First-principles data

Calculations on a Mn dopant on a Mo site in orthorhombic TaMo [Cmmm] (12.5% Mn) with optB88-vdW yield a N(E) within ~0.4 eV of EF of 0.708 states/eV per atom.